Simulation summary

## hydroxylated α-Al2O3(0001), with 15.3 bridging OH per nm², band of the rock of CH3 bonded to Si (mixed with the bend of OH bonded to two Al; the highest in wavenumber of 3 such; 3 modes per cell) at the reacting site after the step O-H* + SiMe3Cl → O-SiMe3* + HCl, 1.4 nm² cell
r²SCAN+rVV10 results
remark: such values missed their lab check in r2SCAN+rVV10; the product may have lower forms
lowest harmonic normal-mode frequency within the band: 822 cm⁻¹
harmonic wave number of the uppermost mode in the band: 852 cm⁻¹

## CuAu-I Ga0.5Al0.5As, Sn_Al center, an ordered alloy, with the pure elements as reservoirs
r²SCAN with HSE06 band edges results
remark: not checked against measurements
midgap formation energy: 1.35 eV
most stable charge state with the Fermi level at midgap: 1 e

## amorphous Si3N4, surface groups: 4.3 NH2/nm² + 4.3 NH/nm², reaction N-H* + ZrCp(NMe2)3 → N-Zr(C5H5)(NMe2)2* + HNMe2 (ZrCp(NMe2)3 = (cyclopentadienyl)tris(dimethylamido)zirconium), 1.16 nm² cell
optB88-vdW//r²SCAN+rVV10 results
remark: not checked against measurements; its edge-sharing tetrahedra may be unusually reactive; one patch of a glass that a learned potential made; the slab has a lower form
reaction energy from the separated reactants to the adsorbed products: -1.22 eV
ΔE_r for non-interacting reactants going to non-interacting products: -0.95 eV
gaseous product desorption energy: 0.27 eV

## ThCr2Si2-type BaRh2As2 in I4/mmm, r2SCAN structure
LAK results
ballistic conductance per unit area across the (001) plane: 0.427 ×10¹⁵ S/m²
ballistic conductance per unit area across the (100) plane: 0.513 ×10¹⁵ S/m²
ballistic conductance per unit area across the (110) plane: 0.539 ×10¹⁵ S/m²
ballistic conductance per unit area across the (101) plane: 0.517 ×10¹⁵ S/m²
ballistic conductance per unit area across the (111) plane: 0.539 ×10¹⁵ S/m²

## monoclinic hafnium dioxide in P21/c, H_i–Al_Hf complex, charge -2, C1 symmetry, local vibrational mode: the 3rd highest of 3
DFT-r2SCAN results
ν_harm: 991 cm⁻¹

## adsorbate-free Ru(0001), Al atom (in C4H10AlO; bonded to O and C, and to 2 Ru of the surface) of reacted AlMe2(OiPr) (split into C4H10AlO (on Ru) and CH3 (on Ru)), coverage 0.99 per nm²
r²SCAN+rVV10 results
remark: other products may be lower
length of the Al–O bond: 1.80 Å
length of the Al–C bond: 1.95 Å
shortest Al–Ru bond length to the surface: 2.59 Å
maximum bond length r_max(Al–Ru_surf): 2.61 Å
height along the surface normal, measured from the adsorbate-free slab's topmost heavy atom: 2.1 Å

## alpha-quartz silicon dioxide in P3221, Si_i center, in its lowest form at each charge
DD-r²SCAN results
remark: a doubtful state; not checked against measurements
(2+/+) double donor level above the valence band: 5.52 eV

## reaction of adsorbed NH with adsorbed O to form adsorbed OH and adsorbed N on molybdenum (321)
optB88-vdW//rev-vdW-DF2 results
remark: not checked against measurements
ΔE_rxn (species adsorbed separately): 0.51 eV